NH<sub>2</sub>/NH-terminated β-Si<sub>3</sub>N<sub>4</sub>(0001) (6.0 NH<sub>2</sub> nm⁻², 6.0 NH nm⁻²), band of the N-H stretch of hydrogen-bonded NH2 bonded to Si (one mode per cell) at the reacting site after the step N-H* + Hf(NMe2)4 → N-Hf(NMe2)3* + HNMe2, 1.5 nm² cell / r²SCAN+rVV10 (remark: such values missed their lab check in r2SCAN+rVV10; the product may have lower forms) / harmonic wavenumber: 3386 cm-1 / harmonic wavenumber with D in place of H: 2456 cm-1
4H-SiC (space group P6<sub>3</sub>mc), Mg substitutional on Si next to a Mg substitutional on Si, 4H polytype, charge -1, C1 but nearly Cs symmetry, local vibrational mode: the 2nd highest of 3, mostly of atoms other than the defect's Mg, in a phonon gap / PBEsol at r²SCAN's lattice (remark: its lab check passed, but had no case like this; the ground state's spin is unsure) / harmonic wavenumber: 663 cm-1
hydroxylated (-111)-oriented monoclinic ZrO<sub>2</sub> surface with 4.5 × 10¹⁴ bridging OH/cm², band of the O-H stretch of OH bonded to two Zr (the lower in wavenumber of 2 such; one mode per cell) at the reacting site after the step O-H* + HfCl4 → O-HfCl3* + HCl, 1.3 nm² cell / PBEsol (remark: such values missed their lab check in r2SCAN+rVV10; the product may have lower forms) / harmonic wavenumber: 3598 cm-1
α-cristobalite SiO2(101) with 4.9 single silanols per nm², band of the O-H stretch of OH bonded to Si (2 modes per cell) at the reacting site before the step O-H* + GaMe3 → O-GaMe2* + CH4, 1.6 nm² cell / PBEsol (remark: such values missed their lab check in r2SCAN+rVV10) / harmonic wavenumber (intensity-weighted mean): 3588 cm-1
fluorinated monoclinic HfO2(-111), with 18.3 F per nm², band of the antisymmetric Hf-F stretch of F bonded to three Hf (mixed with the Hf-F stretch of F bonded to two Hf; 3 modes per cell), 1.3 nm² cell / rev-vdW-DF2 (remark: such values missed their lab check in r2SCAN+rVV10) / harmonic wavenumber (intensity-weighted mean): 515 cm-1
c-Si, O interstitial defect next to a substitutional B atom, charge -1, C1 but nearly Cs symmetry, local vibrational mode: the 2nd highest of 5 / HSE06 at r²SCAN's lattice / harmonic wavenumber (64-site cell, one k-point): 688 cm-1
alpha-Al2O3 (space group R-3c), vacancy of O next to interstitial H, charge +1, C2 symmetry, local vibrational mode: the highest of 3 / HSE06 at r²SCAN's lattice (remark: the H fills the vacancy) / harmonic wavenumber: 1264 cm-1
Si0.5Ge0.5(100)-(2×1), with one H on each dimer atom, band of the bend of SiH bonded to three Ge (2 modes per cell) at the reacting site before the step Si-H* + SiMe3(NMe2) → Si-SiMe3* + HNMe2, 1.2 nm² cell / r²SCAN+rVV10 (remark: one random arrangement of the alloy) / harmonic wavenumber (intensity-weighted mean): 607 cm-1 / harmonic wavenumber with D in place of H: 451 cm-1